Calculated properties

Q: What does r2SCAN+rVV10 give for one Re atom on free-standing monolayer 1H-WSe2 with two neighbouring empty Se columns (remark: not checked against measurements; leaving the opening costs more; at its deepest site the atom has taken the place of one W, which it pushed off)?
A: The out-of-plane migration barrier through the layer, starting at the deepest site is 0.77 eV.

Q: What does RPBE on r2SCAN+rVV10 geometries give for one Ta atom on free-standing pristine monolayer 1H-WSe2, at 6% biaxial tension (remark: not checked against measurements)?
A: The out-of-plane migration barrier through the layer, starting at the deepest site is 4.31 eV.

Task: estimate the rev-vdW-DF2 on r2SCAN+rVV10 geometries result for one Sr atom on free-standing monolayer 1H-MoTe2 with one Mo vacancy (remark: not checked against measurements; leaving the opening costs more).
Answer: out-of-plane migration barrier through the layer, starting at the deepest site 2.28 eV

Task: estimate the r2SCAN+rVV10 result for Nb adatom on free-standing O-doped 1H-MoTe2 monolayer (one upper-face Te replaced by O) (remark: not checked against measurements; the top is a crossing of two electronic states; assumes that the spin changes freely).
Answer: out-of-plane migration barrier through the layer, starting at the deepest site 4.03 eV